Simulation summary

Calculations on a Hf substitutional on Zr (HfZr) (next to 4 Al, 4 Pd and 4 Zr) in Al1 Pd2 Zr3 (#123) (1 in 12) with MACE-MPA-0 (machine-learned potential) yield a substitutional energy of 0.1 eV.